Calculated properties

clean RuAl(110), ordered monolayer of the sulfonic acid C6H6O3S (R-SO3H → RSO3* + ½ H2, R = phenyl)
functional: BEEF-vdW on rev-vdW-DF2 geometries
remark: this kind of calculation missed its lab check; r2SCAN+rVV10's magnetism here may be an artefact; at one density or more, a ring has leant over, and binds through its carbons
coverage Γ with the lowest energy per adsorbed molecule (3.19 or 3.99): 3.99 molecules/nm²

bare (001)-oriented monoclinic ZrO₂ surface, ordered monolayer of the carboxylic acid C11H5F17O2 (R-COOH → RCOO* + H*, R = 1H,1H,2H,2H-perfluorodecyl, H* on a surface anion)
functional: r2SCAN+rVV10 on rev-vdW-DF2 geometries
remark: this kind of calculation missed its lab check; at one density or more, includes a rearrangement of the surface
surface coverage that minimizes the energy per molecule (out of 1.86, 2.48 and 3.73): 1.86 molecules/nm²

bare Re(0001), ordered monolayer of the thiol C12H26S (R-SH → RS* + ½ H2, R = dodecyl)
functional: rev-vdW-DF2
remark: this kind of calculation missed its lab check
surface coverage that minimizes the energy per molecule (out of 3.81, 4.36 and 5.08): 3.81 molecules/nm²

α-Al₂O₃(11̄02), hydroxylated with 4.1 singly coordinated (terminal) OH and 4.1 bridging OH per nm², ordered monolayer of the aminosilane C10H17NSi (O-H* + R-SiMe2(NMe2) → O-SiMe2R* + HNMe2, R = phenyl)
functional: rev-vdW-DF2
remark: this kind of calculation missed its lab check
coverage Γ with the lowest energy per adsorbed molecule (2.05 or 2.74): 2.05 molecules/nm²